Simulation summary

Crystal; Symmetry; Case; Theory; Remark; Result
monoclinic BaAu₃Ge; C2/m, #12; Ni-for-Au substitution (4-fold site), 1-in-18 replacement; DFT-HSE06; -; density of electronic states g(E) within roughly 0.4 eV on either side of the Fermi level 0.320 states/eV per atom
hexagonal CaPd₄Ga₆; P-6m2, #187; Al-for-Ga substitution (11-fold site), 5.56% Al doping; r2SCAN+D3(BJ)-ATM; -; density of electronic states g(E) within roughly 0.4 eV on either side of the Fermi level 0.332 states/eV per atom
hexagonal Ba₃FeN₃; P6₃/m, #176; -; DFT (LDA); -; "density of electronic states g(E) within roughly 0.4 eV on either side of the Fermi level 0.420 states/eV per atom; maximum local spin moment 1.360 μ_B"
tetragonal Ta₅Ru₃; P4/mmm, #123; -; DFT-HSE06; doubtful: the cell isn't fully relaxed; density of electronic states g(E) within roughly 0.4 eV on either side of the Fermi level 0.840 states/eV per atom